Calculations on a Ga atom (bonded to 5 O at 1.89 to 2.07 Å) in a-InGaZnO (In:Ga:Zn = 3:2:1) (defect-free, melt-quenched sample 8) with LAK on r²SCAN geometries (remark: such values missed their lab check; a learned potential made the glass) yield a ⁷¹Ga quadrupole coupling C_Q (eQV_zz/h) of 6.5 MHz.
Calculations on the lutetium–titanium complex (Lu_Hf–Ti_Hf) in monoclinic hafnium oxide (P2_1/c, no. 14) (charge +2, spin 3/2, about C1 symmetry, nucleus: O with 1 Ti at 2.12 Å and 2 Hf at 2.24 to 2.29 Å, with the most spin) with HSE06 yield a principal component of A(¹⁷O) with the smallest absolute value of 25.1 MHz, an intermediate-magnitude principal value of the ¹⁷O hyperfine tensor of 25.6 MHz, an oxygen-17 hyperfine interaction tensor eigenvalue farthest from zero of -99.1 MHz and a core-polarization contribution to the ¹⁷O isotropic hyperfine coupling constant of 35.7 MHz.
Calculations on the oxygen–titanium complex (O_C–Ti_Si) in 4H-silicon carbide (4H polytype, charge +1, spin 1/2, on the hexagonal site of C and the quasi-cubic site of Si, about Cs symmetry, nucleus: Ti with 3 C at 2.00 to 2.14 Å and 1 O at 2.13 Å, part of the defect and with the most spin) with HSE06 (remark: not checked against measurements) yield a nuclear quadrupole coupling constant CQ of ⁴⁷Ti of -30.0 MHz and a ηQ of 0.64.
With r²SCAN+rVV10, we obtain for SrO-terminated tetragonal SrTiO3(001), initially bare, with 5.0 O per nm² each replaced by 2 Br (1.21 nm² slab cell) (remark: a rebuilt layer, which a real surface needn't reach) a mean net atomic charge (Bader) before modification, surface Sr that gains 4 added Br neighbors of 1.61 e, a post-modification mean Bader charge of surface Sr bound to 4 added Br of 1.58 e, an average initial length of the Sr–O back bonds left unbroken by the modification, for surface Sr atoms that bond to 4 added Br of 2.649 Å and a mean d(Sr–O) of intact back bonds, post-modification, surface Sr with 4 added Br of 2.621 Å.
With HSE06 on r²SCAN geometries, we obtain for an O atom (bonded to 2 Ga and 1 Zn; 3.74 Å from the defect) at interstitial H (charge -1; as a hydroxyl; nearest metals Zn at 2.4 Å, Zn at 2.4 Å, Zn at 2.6 Å, Zn at 2.7 Å and Zn at 3.2 Å) in amorphous Ga-Zn oxide (Ga:Zn = 1:1) (remark: such values missed their lab check; a learned potential made the glass; metals trap two of the electrons; includes a lasting rearrangement of the glass) a ¹⁷O quadrupole coupling constant (C_Q) of 5.18 MHz.
Calculations on cubic BN (F-43m) with O on 1.56% of the N sites (1.3×10²¹ cm⁻³) (periodic array of neutral dopants, at the undoped r2SCAN lattice) with r²SCAN (remark: not checked against measurements) yield a Δ(EF − E_CBM) on switching on spin-orbit coupling for the pristine host in the rigid-band approximation (RBA) at the same n-type carrier density of 0.000 eV.
With r²SCAN+rVV10, we obtain for the reaction Si-H* + W(NtBu)2(NMe2)2 → Si-NMe2* + WH(NtBu)2(NMe2) (ligand's swap with surface hydrogen) on H-terminated Si(100)-(2×1) with one H per dimer atom (A_cell = 1.18 nm²) (remark: not checked against measurements) a barrier height ΔE‡ referenced to the adsorbed reactant state of 0.98 eV, an ETS relative to the separated reactants of 0.22 eV, a reverse barrier height measured from the adsorbed product state of 0.70 eV and an overall kinetic barrier (largest E_later − E_earlier over all pairs of states, counting desorption) of 0.98 eV.
With rev-vdW-DF2//r²SCAN+rVV10, we obtain for ZnEt2 adsorbed on fluorinated α-Al2O3(0001), with 5.1 terminal F and 5.1 bridging F per nm² (coverage 0.73 per nm², reacted: split into ZnC2H5 (on F) and C2H5 (on Al), 1 Zn-C bond opened) (remark: not checked against measurements; other products may be lower) a ΔE_ads, reactive, from the gas phase (exothermic < 0) of -1.15 eV.
With HSE06 on r²SCAN+rVV10 geometries, we obtain for polar orthorhombic (Pca21) Hf0.5Zr0.5O2 with Sn on 6.25% of the cation sites ((001) film at -2% biaxial strain, one quasi-random Hf15Zr15Sn2O64 cell, uniform polarization reversal with oxygen crossing the cation planes, through Pbcm) a computed energy band gap (at the transition state) of 5.55 eV.
With harmonic transition-state theory on r²SCAN+rVV10//rev-vdW-DF2, we obtain for the reaction HCN* → CH* + N* on Si-terminated NbSi2(10-12) precovered with 2.0 N per nm² (slab cell with a surface area of 1.53 nm²) (remark: the same calculation in rev-vdW-DF2 missed its lab check on clean surfaces' barriers; the surface itself rearranges; the search may have missed a lower arrangement of the layer) a log10(k1/s⁻¹), forward step, T = 200 °C of 3.2, a log10(k1/s⁻¹), forward step, T = 300 °C of 5.0, a log10(k1/s⁻¹), forward step, T = 400 °C of 6.2 and a log10 kb (s⁻¹ per site, unit coverages) at 300 °C of -3.6.
Calculations on the reaction Al(CH3CH(CH2)CH3)2(N(CH3)2)* → Al(CH3CH(CH2)CH3)2* + N(CH3)2* on Al-terminated D023-ZrAl3(110) with harmonic transition-state theory on rev-vdW-DF2 (remark: this method missed its lab check on barriers) yield a log10(k1/s⁻¹), forward step, T = 200 °C of 7.8, a log10(k1/s⁻¹), forward step, T = 300 °C of 8.7, a log10(k1/s⁻¹), forward step, T = 400 °C of 9.4, a log10 kb (s⁻¹ per site, unit coverages) at 300 °C of 4.9 and a log10 of the reaction probability per incident gas molecule at 300 °C of 0.0.
With DD-r²SCAN, we obtain for Co on Y's site in cubic Y2O3 (Ia-3) (on the Y site with 6 O neighbours at a mean 2.28 Å, net spin 3 μB at charge +1 and 4 μB at charge 0, in a metastable form at charge +1) (remark: the same atoms are lower as another defect; such values missed their lab check) an Eem for electron capture at q = +1 (vertical, if radiative) of 4.66 eV and a vertical photoionization energy for electron emission from charge state 0 of 6.66 eV.